Compound & Space group & Case & Functional & Result \\
\hline
MgCdTe2 & R3m & (11-20) surface, 4.6 Å film & DFT-PBE & γ$_{surf}$ 0.2 J/m² \\
CdMgSe$_{2}$ & P3m1, #156 & (11-20)-oriented surface, 10.7 Å thick film & DFT-PBEsol & γ$_{surf}$ 0.4 J/m² \\
NbTaLiNaO$_{6}$ & R3, #146 & - & DFT-PBEsol & low-frequency dielectric constant 45 \\
CuPt-ordered Ga$_{2}$AsSb & R3m, #160 & V$_{Sb}^{0}$, 28-atom simulation cell & DFT-PBE & average outward breathing displacement of the defect's nearest neighbours -0.324 Å; greatest distance moved by any host atom 0.635 Å \\